compound & symmetry & system & method & remark & substitution energy [eV] \\
\hline
NaP$_2$SbS$_6$ & P2$_1$ & $\mathrm{As_{P}}$ (site 1 of 2), 1 in 8 & r2SCAN & - & 0.97 \\
YTi$_2$Co$_3$ & P4/mmm & vanadium dopant on a Ti site, 1 in 8 & PET-OMat-S (machine-learned potential) & - & 0.68 \\
ordered Si$_{1.5}$Ge$_{0.5}$C & P1 & $\mathrm{Al_{Si}}$ (site 1 of 6), 1 in 12 & vdW-DF2 & doubtful: it includes the strain energy of another functional's geometry & -0.95 \\
BaMnNiP$_2$ & I$\bar{4}$m2 & $\mathrm{Cr_{Mn}}$, 1 in 5 & SevenNet-l3i5 (machine-learned potential) & - & 0.28 \\
Ag$_3$NO$_3$Se & R3c & $\mathrm{Sn_{Ag}}$, 1 in 12 & r2SCAN & - & 0.38 \\
ScAl$_2$Si & P4/mmm & $\mathrm{Ge_{Al}}$, 1 in 16 & LDA & doubtful: it includes the strain energy of another functional's geometry & 0.13 \\
In$_3$GaAl$_2$Sb$_6$ & P2 & $\mathrm{Ge_{In}}$ (site 1 of 2), 1 in 6 & MS-PBEl & doubtful: it includes the strain energy of another functional's geometry & 0.90 \\
Mg2Ir5CuB2 & P4/mbm & Zn substituting for Ir (4-fold site), 1 in 20 & SevenNet-0 (machine-learned potential) & - & 0.38 \\
Na$_2$CdBr$_4$ & Cmmm & $\mathrm{Pb_{Na}}$, 1 in 8 & HSE06 & doubtful: it includes the strain energy of another functional's geometry & 3.84 \\
In$_5$GaP$_4$As$_2$ & P$\bar{4}$m2 & $\mathrm{S_{P}}$ (next to 4 In), 1 in 8 & PBEsol & - & 0.04 \\
LiRuBi$_2$O$_6$ & P2$_1$/c & $\mathrm{Sn_{Bi}}$, 1 in 8 & r2SCAN & not the ground state & -0.83 \\
InGa3N4 & Pmm2 & P substituting for N (next to 2 Ga and 2 In), 1 in 16 & rMS-RPBEl & doubtful: it includes the strain energy of another functional's geometry & 1.26 \\
Au$_2$Ag$_5$Zn$_4$ & C2/m & $\mathrm{Ni_{Zn}}$ (next to 7 Ag, 2 Au and 3 Zn), 1 in 12 & HSE06 & - & 0.71 \\
TaIrSi & Pnma & $\mathrm{Mo_{Ta}}$, 1 in 8 & MACE-MPA-0 (machine-learned potential) & - & 0.76 \\
aluminate sodalite Sr$_4$Al$_6$O$_{12}$S & - & $\mathrm{Sn_{Al}}$, 1 in 12 & MS0 & doubtful: it includes the strain energy of another functional's geometry & 6.40 \\
ε-vanadyl phosphate & Cc & $\mathrm{Si_{P}}$, 1 in 4 & PBEsol & - & 1.05 \\